Task: estimate the DFT (PBEsol) result for Cd$_{5}$HgS$_{3}$Se$_{3}$ [No. 156].
Answer: elastic constant C44 13.79 GPa, Poisson's ratio (Hill average) 0.369, longitudinal speed of sound in a polycrystal 3.681 km/s, transverse speed of sound in a polycrystal 1.679 km/s and elastic Debye temperature 189.0 K

Q: What does DFT (PBE) give for YSc4N5 [C2/m]?
A: The lattice constant a is 10.79 Å, the lattice constant b is 3.253 Å, the lattice constant c is 7.981 Å, the density is 4.613 g/cm³, the mean distance to the nearest neighbour is 2.240 Å and the β of the conventional cell is 119.5 °.

Q: What does DFT (r2SCAN) give for CdMnO$_{3}$ [No. 140] (remark: doubtful)?
A: The electron effective mass is 0.46 m_e.

Task: estimate the HSE06@PBE result for HfSn$_{3}$S$_{8}$ [No. 166].
Answer: calculated band gap 1.52 eV

Q: What does PET-OMat-S (machine-learned potential) give for Ba2FeTaO6 [P4/mmm]?
A: The shear modulus (Hill average) is 91.53 GPa, the Young's modulus (Hill average) is 226.1 GPa, the elastic constant C11 is 290.5 GPa, the elastic constant C12 is 91.01 GPa, the elastic constant C13 is 86.66 GPa and the elastic constant C33 is 193.9 GPa.

Task: estimate the revPBE+D3(BJ) result for Al2SeS [P-6m2] (+0.75% biaxial strain in the (0001) plane).
Answer: volume 22.1 Å³/atom

Q: What does DFT (PBE) give for CoCu$_{3}$Al$_{5}$ [No. 10] (under 6 GPa) (remark: doubtful)?
A: The largest spin moment on one atom is 0.231 μB.

Task: estimate the PBE+D3 result for thortveitite-type In$_{2}$Ge$_{2}$O$_{7}$ [No. 12] (under uniaxial strain of +1.2% in the [001] direction).
Answer: electron effective mass 0.24 m_e

Task: estimate the r2SCAN+rVV10 result for a 2D form of Sn$_{2}$GeMgO$_{4}$ (uniaxial strain of +1.6% parallel to the shortest primitive vector, no Poisson relaxation).
Answer: electron effective mass 1.55 m_e

Q: What does PET-MAD-S 1.6 (machine-learned potential) give for InGa$_{3}$Sb$_{4}$ [No. 156] (remark: without LO-TO splitting)?
A: The highest zone-center phonon is 221 cm-1.

Task: estimate the DFT (PBEsol) result for Be$_{2}$Mn [No. 194] (-0.8% (0001) biaxial strain).
Answer: density of states within about 0.4 eV of the Fermi level 0.620 states/eV per atom, energy relative to the unstrained cell 1.737 meV/atom and mean in-plane stress, positive in tension -3.966 GPa

Task: estimate the PET-MAD-S 1.6 (machine-learned potential) result for SrSbP [No. 129] (+0.8% (001) biaxial strain).
Answer: energy relative to the unstrained cell 1.429 meV/atom and mean in-plane stress, positive in tension 0.982 GPa

Q: What does DFT (PBEsol) give for NiCrP [No. 189]?
A: The density of states within about 0.2 eV of the Fermi level is 1.018 states/eV per atom, the spin polarisation near the Fermi level is 13.50 % and the largest spin moment on one atom is 0.724 μB.

Task: estimate the DFT (r2SCAN) result for a 2D form of SnV$_{2}$S$_{6}$.
Answer: work function 6.21 eV

Task: estimate the DFT (PBEsol) result for La$_{2}$WO$_{6}$ [No. 19] (under uniaxial strain of +2% in the [010] direction).
Answer: energy relative to the unstrained cell 2.142 meV/atom and uniaxial stress, positive in tension 2.539 GPa

Task: estimate the DFT (PBEsol) result for YLuO3 [P21/m].
Answer: density 8.153 g/cm³, mean distance to the nearest neighbour 2.197 Å, lattice constant a 5.704 Å, lattice constant b 3.579 Å, lattice constant c 6.222 Å and β of the conventional cell 90.17 °

Q: What does DFT (PBE) give for MoOSe [No. 198]?
A: The volume is 15.0 Å³/atom.

Q: What does DFT (PBE) give for TmFeSi$_{2}$ [No. 71]?
A: The volume is 15.5 Å³/atom.

Q: What does WC give for KRb3Ni2O4 [Amm2, orthorhombic] (-1.2% (001) biaxial strain) (remark: doubtful: it includes the strain energy of another functional's geometry)?
A: The energy relative to the unstrained cell is -4.715 meV/atom.

Q: What does PBE+D3 give for Cd$_{2}$ZnSe$_{3}$ [No. 156]?
A: The volume is 26.5 Å³/atom.

Task: estimate the SevenNet-0 (machine-learned potential) result for Ge3As4 [P63/m].
Answer: volume 26.3 Å³/atom

Task: estimate the PW91 result for a sheet of InS (+1% biaxial strain in its plane).
Answer: ionization potential 5.77 eV

Task: estimate the DFT (LDA) result for Pb5SSeTe3 [I4mm, tetragonal] (-0.8% [001] uniaxial strain).
Answer: volume 29.5 Å³/atom

Q: What does rev-vdW-DF2 give for ZnMg2SnO5 [P3m1]?
A: The density is 4.831 g/cm³, the mean distance to the nearest neighbour is 2.023 Å, the lattice constant a is 3.316 Å, the lattice constant c is 11.29 Å and the mean distance from the Mg site to its 3 nearest neighbours is 1.980 Å.

Q: What does DFT (PBEsol) give for ScGaAlN3 [I4mm]?
A: The volume is 9.7 Å³/atom.

Q: What does AM05 give for TaNbO$_{5}$ [No. 26] (remark: doubtful)?
A: The hole mass (harmonic mean over directions) is 4.870 m_e.

Q: What does MACE-MPA-0 (machine-learned potential) give for hexagonal LaH$_{3}$O$_{3}$ [No. 176]?
A: The formation energy is -2.11 eV/atom.
Experiment gives it a formation enthalpy of -1410 kJ/mol, or -2.0877 eV/atom (298.15 K).

Task: estimate the PET-OMAD-S (machine-learned potential) result for K$_{3}$P [No. 194] (at the lattice parameters of K$_{3}$As).
Answer: elastic constant C44 4.27 GPa, Poisson's ratio (Hill average) 0.323, longitudinal speed of sound in a polycrystal 3.118 km/s, transverse speed of sound in a polycrystal 1.594 km/s and elastic Debye temperature 160.3 K

Task: estimate the DFT (r2SCAN) result for HfZrTi2NbN5 [Imm2] (+2% uniaxial strain along [010], other dimensions held).
Answer: density of states within about 0.2 eV of the Fermi level 0.408 states/eV per atom, energy relative to the unstrained cell 7.296 meV/atom and uniaxial stress, positive in tension 10.98 GPa

Task: estimate the PBE+D3(BJ) result for HfSe2 [Pa-3].
Answer: volume 23.3 Å³/atom

Q: What does DFT (PBEsol) give for ScNaF$_{4}$ [No. 166] (under uniaxial strain of +1.6% in the [0001] direction)?
A: The calculated smallest direct gap is 6.250 eV.

Task: estimate the PET-OMAD-S (machine-learned potential) result for Ag$_{2}$GaAlS$_{4}$ [No. 82] (+0.8% (001) biaxial strain).
Answer: energy relative to the unstrained cell 0.553 meV/atom and mean in-plane stress, positive in tension 0.523 GPa